Compound, Case, Method, Remark, "Zn 1s binding energy shift in the initial-state approximation, relative to the Zn mean in the pristine film [eV]", Initial-state Zn 1s core-level binding energy shift relative to the same atom in the defect-free structure [eV]
InGaZnO4 in the amorphous state, "Zn atom (bonded to 4 O; 3.07 Å from the defect) at an O vacancy holding two H (charge +2; as one H on metal and a hydroxyl; the missing O was bonded to 1 In and 2 Ga; nearest metals Ga at 1.9 Å, Ga at 2.1 Å, In at 2.3 Å, Zn at 2.9 Å and Zn at 3.1 Å)", r²SCAN, "not checked against measurements; a learned potential made the glass; includes a lasting rearrangement of the glass; without the cell's charged background, about 0.2 eV higher per unit of positive charge; with the core hole its sign may differ", 0.22, 0.16